Computed values

* Pt5Pd (110) surface (space group P4/mmm), 3.9 Å thick layer: r2SCAN mean nearest-neighbor separation 2.697 Å, film thickness t from the outermost nuclear positions 1.968 Å, shortest interatomic distance 2.661 Å
* Ta4MoCr (110) surface (space group P4/mmm), 11.2 Å thick layer: r2SCAN mean nearest-neighbor separation 2.652 Å, film thickness t from the outermost nuclear positions 9.023 Å, shortest interatomic distance 2.567 Å
* IrSiTe (001) surface (space group P2_1/c), 14.5 Å thick layer: r2SCAN mean nearest-neighbor separation 2.426 Å, film thickness t from the outermost nuclear positions 13.11 Å, shortest interatomic distance 2.272 Å
* Ba2Ga3Si (11-20) surface (space group P-6m2), 6.5 Å thick layer: r2SCAN mean nearest-neighbor separation 2.763 Å, film thickness t from the outermost nuclear positions 4.697 Å, shortest interatomic distance 2.390 Å
* V4C2PS (space group P-6m2), (11-20) surface, 6.1 Å film: PBEsol mean nearest-neighbor separation 2.028 Å, film thickness t from the outermost nuclear positions 7.403 Å, shortest interatomic distance 1.908 Å
* TaMoN (101) surface (space group P4/nmm), 5.7 Å thick layer: r2SCAN mean nearest-neighbor separation 2.104 Å, film thickness t from the outermost nuclear positions 4.686 Å, shortest interatomic distance 1.997 Å
* V5Mo7 (100) surface (space group C2/m), 6.5 Å thick layer: r2SCAN mean nearest-neighbor separation 2.599 Å, film thickness t from the outermost nuclear positions 4.354 Å, shortest interatomic distance 2.563 Å
* La2NiSn4 (space group Amm2), (110) surface, 8.0 Å film: r2SCAN mean nearest-neighbor separation 2.787 Å, film thickness t from the outermost nuclear positions 6.547 Å, shortest interatomic distance 2.456 Å